First-principles data

Task: estimate the r2SCAN+rVV10 result for Im-3m Fe(111) on a Fd-3m Si(111) substrate.
Answer: shortest distance across 2.25 Å

Task: estimate the r²SCAN result for a Sn contact to Ge(100).
Answer: interface energy 0.45 J/m²

Q: What does r²SCAN give for a film of largely disordered AlZn on Al2O3, interfacial oxygen 4.5 nm⁻² (remark: a learned potential made the glass)?
A: The work function of the parted electrode is 4.767 eV.

Task: estimate the r2SCAN+rVV10 with HSE06 band edges result for the F-43m TaRuSb(110)/Pnma La2TiO5(001) heterojunction.
Answer: valence offset (film less substrate) 3.31 eV and conduction offset (film less substrate) -0.54 eV

Task: estimate the r2SCAN+rVV10 result for C222_1 Y3TaO7(010) on a Pna2_1 CdP2(100) substrate.
Answer: work of separation 0.69 J/m², shortest distance across 2.15 Å and interface dipole -0.04 eV

Q: What does r2SCAN+rVV10 give for Pa-3 MgTe2(100) on a Pmc2_1 ScAlN2(010) [wurtzite (10-10)] substrate?
A: The work of separation is 1.44 J/m², the shortest distance across is 2.10 Å and the interface dipole is 2.80 eV.

Q: What does r2SCAN+rVV10 give for P6_3/mcm Ti5Si3(10-10) on a P-1 HfZrO4(001) [baddeleyite (001)] substrate?
A: The shortest distance across is 1.87 Å and the interface dipole is 0.03 eV.

Task: estimate the r2SCAN+rVV10 result for Ir(111) on CaO(001) (rock salt structure) (remark: this method failed a lab check: a work of adhesion's change between two substrates).
Answer: work of separation 1.08 J/m², work of adhesion (at most twice the metal's surface energy) 1.08 J/m² and contact angle 129 degrees

Task: estimate the HSE06 + spin-orbit coupling result for the InxAl1−xN (x = 0.125)/InxGa1−xN (x = 0.0625) heterojunction on GaN(10−10) (remark: this method failed a lab check: barrier for holes).
Answer: hole barrier from the first layer into the second -0.492 eV

Task: estimate the r2SCAN+rVV10 result for P2/c YTaO4(001) on a Cm InGa3N4(010) [wurtzite (11-20)] substrate.
Answer: work of separation 2.35 J/m², shortest distance across 1.90 Å and interface dipole 0.74 eV

Task: estimate the r²SCAN result for Sb in place of As at the interface of In0.5Al0.5As on In0.5Ga0.5As(001) (1.44×10¹⁴ per cm²).
Answer: segregation energy (from the interior of In0.5Ga0.5As) 0.00 eV, segregation energy (from the interior of In0.5Al0.5As) -0.14 eV, partition energy (inside In0.5Al0.5As less inside In0.5Ga0.5As) 0.14 eV and shift of the band offsets (In0.5Al0.5As less In0.5Ga0.5As) 0.00 eV

Q: What does r2SCAN+rVV10 give for R-3 La4Ti3O12(0001) on Pnma NdBO3(011)?
A: The work of separation is 1.69 J/m², the shortest distance across is 2.36 Å and the interface dipole is 0.36 eV.

Q: What does r2SCAN with HSE06 band edges give for a ScPd2Ga contact to InAlP2(001) (remark: this method failed its lab check)?
A: The electron barrier is 0.92 eV and the hole barrier is 1.32 eV.

Q: What does r2SCAN with HSE06 band edges give for TaRh3 on InAlP2(001) (remark: this method failed its lab check)?
A: The electron barrier is 0.86 eV and the hole barrier is 1.37 eV.

Task: estimate the r2SCAN with HSE06 band edges result for a NbPtSi contact to 3C-SiC(110) (remark: this method failed its lab check).
Answer: electron barrier 1.01 eV and hole barrier 1.22 eV

Task: estimate the HSE06 + spin-orbit coupling result for the InxGa1−xP (x = 0.6875)/InxGa1−xAs (x = 0.875) heterojunction on InP(001).
Answer: electron barrier from the first layer into the second -0.537 eV, hole barrier from the first layer into the second -0.423 eV, theoretical first layer's gap 1.329 eV and theoretical second layer's gap 0.369 eV